Simulation summary

Crystal  Method  200 °C forward rate constant, log10(k/s⁻¹)  300 °C forward rate constant, log10(k/s⁻¹)  400 °C forward rate constant, log10(k/s⁻¹)  log10 kb (s⁻¹ per site, unit coverages) at 300 °C
the reaction CH2N* → CH2* + N* on Si-terminated C49-TiSi2(021) (axes a < c < b)  harmonic transition-state theory on RPBE//rev-vdW-DF2  4.5  6.0  7.1  0.0